First-principles data

oxidative addition Rh(CH$_{2}$CHCH$_{2}$)(CO)$_{2}$(g) + HF(g) → RhH(CH$_{2}$CHCH$_{2}$)F(CO)$_{2}$(g) by transition-state theory with Eckart tunneling on CCSD(T)//ωB97X-D3(BJ) (remark: the same calculation in ωB97M-V missed its lab check on rates; may be far slower at low pressure; its basis overbinds saddles with such heavy atoms, so the barrier is probably too low) -> log₁₀ of the second-order rate constant (cm³ molecule⁻¹ s⁻¹) in the infinite-pressure limit at 100 °C -35.2, log₁₀ of the second-order rate constant (cm³ molecule⁻¹ s⁻¹) in the infinite-pressure limit at 200 °C -30.5, log₁₀ of the second-order rate constant (cm³ molecule⁻¹ s⁻¹) in the infinite-pressure limit at 300 °C -27.4, log₁₀ of the second-order rate constant (cm³ molecule⁻¹ s⁻¹) in the infinite-pressure limit at 400 °C -25.2
the gas-phase protolysis Ru(Me-amd)2(CO)2 + N2H4 → Ru(Me-amd)(NH2NH)(CO)2 + HMe-amd, HMe-amd: N,N'-dimethylacetamidine, Me-amd: N,N'-dimethylacetamidinate by transition-state theory with Eckart tunneling on PBE0-D3(BJ)//ωB97X-D3(BJ) (remark: the same calculation in ωB97M-V missed its lab check on rates; overstated, as the saddle lies below the reactants) -> log₁₀ of the second-order rate constant (cm³ molecule⁻¹ s⁻¹) in the infinite-pressure limit at 100 °C -15.8, log₁₀ of the second-order rate constant (cm³ molecule⁻¹ s⁻¹) in the infinite-pressure limit at 200 °C -14.1, log₁₀ of the second-order rate constant (cm³ molecule⁻¹ s⁻¹) in the infinite-pressure limit at 300 °C -13.4, log₁₀ of the second-order rate constant (cm³ molecule⁻¹ s⁻¹) in the infinite-pressure limit at 400 °C -13.5
the gas-phase ligand exchange Ni(CH2CHCH2)2 + SiCl(CH3)3 → Ni(CH2CHCH2)Cl + Si(CH2CHCH2)(CH3)3 by transition-state theory with Eckart tunneling on r²SCAN-D4//ωB97X-D3(BJ) (remark: not checked against measurements) -> log₁₀ of the second-order rate constant (cm³ molecule⁻¹ s⁻¹) in the infinite-pressure limit at 100 °C -29.7, log₁₀ of the second-order rate constant (cm³ molecule⁻¹ s⁻¹) in the infinite-pressure limit at 200 °C -26.6, log₁₀ of the second-order rate constant (cm³ molecule⁻¹ s⁻¹) in the infinite-pressure limit at 300 °C -24.6, log₁₀ of the second-order rate constant (cm³ molecule⁻¹ s⁻¹) in the infinite-pressure limit at 400 °C -23.1
exchange reaction Sn(CH$_{3}$)$_{3}$Cl(g) + Al(CH$_{3}$)$_{3}$(g) → Sn(CH$_{3}$)$_{4}$(g) + Al(CH$_{3}$)$_{2}$Cl(g) by transition-state theory with Eckart tunneling on ωB97M-V//ωB97X-D3(BJ) (remark: not checked against measurements) -> log₁₀ of the second-order rate constant (cm³ molecule⁻¹ s⁻¹) in the infinite-pressure limit at 100 °C -17.9, log₁₀ of the second-order rate constant (cm³ molecule⁻¹ s⁻¹) in the infinite-pressure limit at 200 °C -17.3, log₁₀ of the second-order rate constant (cm³ molecule⁻¹ s⁻¹) in the infinite-pressure limit at 300 °C -16.9, log₁₀ of the second-order rate constant (cm³ molecule⁻¹ s⁻¹) in the infinite-pressure limit at 400 °C -16.5
protonolysis reaction Ta(CH$_{3}$)$_{3}$Cl$_{2}$(g) + PH$_{3}$(g) → Ta(CH$_{3}$)$_{3}$(PH$_{2}$)Cl(g) + HCl(g) by transition-state theory with Eckart tunneling on CCSD(T)//ωB97X-D3(BJ) (remark: the same calculation in ωB97M-V missed its lab check on rates; its basis overbinds saddles with such heavy atoms, so the barrier is probably too low) -> log₁₀ of the second-order rate constant (cm³ molecule⁻¹ s⁻¹) in the infinite-pressure limit at 100 °C -34.2, log₁₀ of the second-order rate constant (cm³ molecule⁻¹ s⁻¹) in the infinite-pressure limit at 200 °C -29.8, log₁₀ of the second-order rate constant (cm³ molecule⁻¹ s⁻¹) in the infinite-pressure limit at 300 °C -26.8, log₁₀ of the second-order rate constant (cm³ molecule⁻¹ s⁻¹) in the infinite-pressure limit at 400 °C -24.7
WOF$_{4}$(g) + CH$_{3}$CH(CH$_{3}$)OH(g) → WO(CH$_{3}$CH(CH$_{3}$)O)F$_{3}$(g) + HF(g) by transition-state theory with Eckart tunneling on ωB97M-V//ωB97X-D3(BJ) (remark: this method missed its lab check on rates; overstated, as the saddle lies below the reactants) -> log₁₀ of the second-order rate constant (cm³ molecule⁻¹ s⁻¹) in the infinite-pressure limit at 100 °C -14.2, log₁₀ of the second-order rate constant (cm³ molecule⁻¹ s⁻¹) in the infinite-pressure limit at 200 °C -14.5, log₁₀ of the second-order rate constant (cm³ molecule⁻¹ s⁻¹) in the infinite-pressure limit at 300 °C -14.6, log₁₀ of the second-order rate constant (cm³ molecule⁻¹ s⁻¹) in the infinite-pressure limit at 400 °C -14.6
oxidative addition Pt(CH$_{2}$CHCH$_{2}$)$_{2}$(g) + CH$_{3}$OH(g) → PtH(CH$_{2}$CHCH$_{2}$)$_{2}$(CH$_{3}$O)(g) by transition-state theory with Eckart tunneling on r²SCAN-D4//ωB97X-D3(BJ) (remark: the same calculation in ωB97M-V missed its lab check on rates; may be far slower at low pressure) -> log₁₀ of the second-order rate constant (cm³ molecule⁻¹ s⁻¹) in the infinite-pressure limit at 100 °C -35.7, log₁₀ of the second-order rate constant (cm³ molecule⁻¹ s⁻¹) in the infinite-pressure limit at 200 °C -31.1, log₁₀ of the second-order rate constant (cm³ molecule⁻¹ s⁻¹) in the infinite-pressure limit at 300 °C -28.0, log₁₀ of the second-order rate constant (cm³ molecule⁻¹ s⁻¹) in the infinite-pressure limit at 400 °C -25.8
protonolysis reaction AlH(CH$_{3}$)(NH$_{2}$)(g) + NH$_{3}$(g) → AlH(NH$_{2}$)$_{2}$(g) + CH$_{4}$(g) by transition-state theory with Eckart tunneling on PBE0-D3(BJ)//ωB97X-D3(BJ) (remark: the same calculation in ωB97M-V missed its lab check on rates) -> log₁₀ of the second-order rate constant (cm³ molecule⁻¹ s⁻¹) in the infinite-pressure limit at 100 °C -16.7, log₁₀ of the second-order rate constant (cm³ molecule⁻¹ s⁻¹) in the infinite-pressure limit at 200 °C -16.0, log₁₀ of the second-order rate constant (cm³ molecule⁻¹ s⁻¹) in the infinite-pressure limit at 300 °C -15.4, log₁₀ of the second-order rate constant (cm³ molecule⁻¹ s⁻¹) in the infinite-pressure limit at 400 °C -15.0
ligand-exchange reaction SiH$_{3}$N(CH$_{3}$)$_{2}$(g) + In(CH$_{3}$)$_{3}$(g) → SiH$_{2}$(CH$_{3}$)(N(CH$_{3}$)$_{2}$)(g) + InH(CH$_{3}$)$_{2}$(g) by transition-state theory with Eckart tunneling on ωB97M-V//ωB97X-D3(BJ) (remark: not checked against measurements) -> log₁₀ of the second-order rate constant (cm³ molecule⁻¹ s⁻¹) in the infinite-pressure limit at 100 °C -29.0, log₁₀ of the second-order rate constant (cm³ molecule⁻¹ s⁻¹) in the infinite-pressure limit at 200 °C -26.3, log₁₀ of the second-order rate constant (cm³ molecule⁻¹ s⁻¹) in the infinite-pressure limit at 300 °C -24.6, log₁₀ of the second-order rate constant (cm³ molecule⁻¹ s⁻¹) in the infinite-pressure limit at 400 °C -23.3